When the reaction [C2H5O]* + Hf(MeCp)2Me(OMe) → Me* + [C2H5O]Hf(MeCp)2(OMe) (Hf(MeCp)2Me(OMe) = methoxo(methyl)bis(methylcyclopentadienyl)hafnium) at a full inhibitor layer of ethanol (bound by EtOH + OH* → C2H5O* + H2O; 5.9 per nm²), less one molecule per cell, on OH-terminated amorphous HfO2 (6.7 OH nm⁻²) (1.19 nm² supercell) is calculated with r2SCAN+rVV10 (remark: not checked against measurements; from a constrained structure, not a true saddle; one patch of a glass that a learned potential made), the saddle-point energy relative to the isolated reactants is 1.82 eV and the activation barrier relative to the adsorbed state is 2.78 eV.
We ran transition-state theory on optB88-vdW//r2SCAN+rVV10 on the reaction [C8H17S]* + Ru(tmm)(CO)3 → [C8H17S]Ru(tmm)(CO)2* + CO (Ru(tmm)(CO)3 = tricarbonyl(trimethylenemethane)ruthenium) at a full inhibitor layer of 1-octanethiol (bound by OctSH → C8H17S* + ½ H2; 6.1 per nm²), less one molecule per cell, on bare Cu(111) surface (1.48 nm² periodic slab, gas held at 10 Pa) (remark: not checked against measurements; a structure isn't fully relaxed; from a constrained structure, not a true saddle; other bonds change too; with estimated vibrations) and found that its log k (base 10, k in s⁻¹) for the surface reaction from the adsorbed state at 250 °C is -19.8 and its log10 of the reaction probability per impingement at T = 250 °C is -30.8.
We ran r2SCAN+rVV10 on the reaction Ru(cymene)(chd) → Ru(cymene)* + chd* (Ru(cymene)(chd) = (1,3-cyclohexadiene)(p-cymene)ruthenium) at a full inhibitor layer of acetylacetone (enol) (bound by Hacac → C5H7O2* + ½ H2; 3.4 per nm²) on bare TiN(100) slab (1.78 nm² supercell) (remark: not checked against measurements; a surface atom is drawn up, over an unknown barrier; from a constrained structure, not a true saddle) and found that its saddle-point energy relative to the isolated reactants is 6.33 eV.
We ran r2SCAN+rVV10 on the reaction Ge-H* + PH2(tBu) → Ge-PH(tBu)* + H2 (PH2(tBu) = (tert-butyl)phosphine) on Ge(100) (2×1) reconstructed surface with every dimer atom capped by one H (1.28 nm² supercell) and found that its H-H separation at the saddle point (bond formed in the reaction) is 1.09 Å, its dTS(P–Ge) of the bond formed in the reaction is 2.61 Å, its dTS(Ge–H) of the bond cleaved in the reaction is 1.86 Å, its dTS(P–H) of the bond cleaved in the reaction is 1.60 Å and its minimum possible magnitude of the transition state's imaginary frequency is 1176 cm-1.
When the reaction MoF6 → MoF5* + F* at a full inhibitor layer of (dimethylamino)trimethylsilane (bound by SiMe3(NMe2) → SiC5H14N* + ½ H2; 2.0 per nm²) on bare W(110) (1.48 nm² cell) is calculated with r2SCAN+rVV10 (remark: an unconfirmed saddle; the inhibitors move aside, over an unknown barrier), the transition-state Bader charge of the reacting W atom is 0.48 e, the transition-state Bader charge of the reacting Mo atom is 1.80 e and the transition-state Bader charge of the reacting F atom is -0.73 e.
When the reaction [C9H15N2]* + Hf(NMe2)4 → NMe2* + [C9H15N2]Hf(NMe2)3* (Hf(NMe2)4 = tetrakis(dimethylamido)hafnium) at a full inhibitor layer of 1,3-diisopropylimidazol-2-ylidene (bound by IiPr → C9H15N2* + ½ H2; 1.9 per nm²) on bare Ru(0001) surface (1.57 nm² periodic slab, gas held at 10 Pa) is calculated with transition-state theory on optB88-vdW//r2SCAN+rVV10 (remark: not checked against measurements; from a constrained structure, not a true saddle; the final products' energy is unknown; with estimated vibrations), the log10(net TOF / s⁻¹) at 150 °C, without competing reactions is -47.0, the log10(net TOF / s⁻¹) at 250 °C, without competing reactions is -39.3 and the log10(net TOF / s⁻¹) at 350 °C, without competing reactions is -34.0.
When the reaction Ru(tmm)(CO)3 → Ru(tmm)(CO)2* + CO (Ru(tmm)(CO)3 = tricarbonyl(trimethylenemethane)ruthenium) at a full inhibitor layer of (dimethylamino)dimethyl(octyl)silane (bound by SiMe2(nOct)(NMe2) + H* → SiC10H23* + C2H7N; 2.8 per nm²), less one molecule per cell, on OH-terminated amorphous SiO2 (4.1 OH nm⁻²) (1.45 nm² supercell) is calculated with ωB97M-V//r2SCAN+rVV10 (remark: not checked against measurements; an unconfirmed saddle; one patch of a glass that a learned potential made; the reference layer relaxed to a lower form; the slab has a lower form), the saddle-point energy relative to the isolated reactants is 0.98 eV, the activation barrier relative to the adsorbed state is 1.77 eV and the change in transition-state energy due to the inhibitor (inhibited − uninhibited, most favorable site on each) is 0.14 eV.
We ran r2SCAN+rVV10 on the reaction MoO2Cl2 → MoOCl2* + O* at a full inhibitor layer of pyridine (bound by pyridine → C5H4N* + ½ H2; 5.2 per nm²) on bare cubic TaN(100), distorted (1.54 nm² cell) (remark: the ideal slab's distortion is peculiar to this cell; the reference layer relaxed to a lower form) and found that its transition-state Bader charge of the reacting Ta atom is 2.44 e, its transition-state Bader charge of the reacting Mo atom is 1.97 e and its transition-state Bader charge of the reacting O atom is -1.06 e.
When the reaction Cl* + PH2(tBu) → H* + PH(tBu)Cl (PH2(tBu) = (tert-butyl)phosphine) on Cl-covered Si0.5Ge0.5(100)-(2×1) in which both atoms of every dimer carry one Cl each (1.22 nm² periodic slab, gas held at 10 Pa) is calculated with transition-state theory on HSE06-D3(BJ)//r2SCAN+rVV10 (remark: r2SCAN+rVV10 missed its lab check on sticking probabilities; a lower path may exist; a lower, reacted state exists; one random arrangement of the alloy; with estimated vibrations), the log10(net TOF / s⁻¹) at 150 °C, without competing reactions is -23.0, the log10(net TOF / s⁻¹) at 250 °C, without competing reactions is -18.6, the log10(net TOF / s⁻¹) at 350 °C, without competing reactions is -15.6 and the log10(net TOF / s⁻¹) at 450 °C, without competing reactions is -13.4.
When the reaction N-H* + HfCl4 → N-HfCl3* + HCl at a full inhibitor layer of pinacolborane (bound by HBpin + H* → BC6H12O2* + H2; 1.7 per nm²), less one molecule per cell, on a-Si3N4 surface bearing 4.3 NH2 groups and 4.3 NH groups per nm² (1.16 nm² periodic slab, gas held at 10 Pa) is calculated with transition-state theory on rev-vdW-DF2//r2SCAN+rVV10 (remark: not checked against measurements; its edge-sharing tetrahedra may be unusually reactive; one patch of a glass that a learned potential made; the slab has a lower form; with estimated vibrations), the log10(net TOF / s⁻¹) at 150 °C, without competing reactions is 2.6, the log10(net TOF / s⁻¹) at 250 °C, without competing reactions is 4.1 and the log10(net TOF / s⁻¹) at 350 °C, without competing reactions is 4.1.
We ran transition-state theory on HSE06-D3(BJ)//r2SCAN+rVV10 on tricarbonyl(trimethylenemethane)ruthenium adsorbed on a full inhibitor layer of pyridine (bound by pyridine → C5H4N* + H*; 2.0 per nm²), less one molecule per cell, on a-MoO3 with 4.1 OH/nm² (Mo native oxide model) (1.46 nm² periodic slab, gas held at 10 Pa) (remark: not checked against measurements; one patch of a glass that a learned potential made; with estimated vibrations) and found that its log10 θ_mol,eq (fractional, non-reactive) at 250 °C is -6.9.